Zr3PS3 (I4132, No. 214) was studied in HSE06, where its calculated band gap equals 0.2 eV. Within HSE06, copper magnesium oxide (CuMg4O5) (I4/mmm, No. 139) is found to have a calculated band gap of 0.8 eV. gold gallium telluride (AuGaTe4) (C2/m, No. 12) was studied in HSE06, where its calculated band gap equals 0.0 eV. Within r2SCAN, the Y-Mg-Pd compound YMg4Pd15 (P4/mmm, No. 123) is found to have a calculated band gap of 0.0 eV. Within HSE06, CoGa2Br6Cl2 (C2/m, No. 12) is found to have a calculated band gap of 3.8 eV. AcAgTeSe (R-3m, No. 166) was studied in HSE06, where its calculated band gap equals 2.0 eV. Within HSE06, NaEu(CO3)2 (Pmc21, No. 26) is found to have a calculated band gap of 2.2 eV. Within r2SCAN, cesium rubidium magnesium fluoride (CsRbMgF4) (I4mm, No. 107) is found to have a calculated band gap of 7.1 eV. YAuZn (P-62m) was studied in r2SCAN, where its calculated band gap equals 0.0 eV. Within HSE06, potassium sodium indium bromide (K2NaInBr6) (P21/c, No. 14) is found to have a calculated band gap of 3.8 eV. aluminum titanium vanadium nitride (AlTi2V2N3) (P63/mmc, No. 194) was studied in HSE06, where its calculated band gap equals 0.0 eV. As measured, BaSnO3 (perovskite, Pm-3m) has a band gap of 3.1 eV. Within HSE06, barium tin oxide (BaSnO3) (R-3, No. 148) is found to have a calculated band gap of 4.4 eV.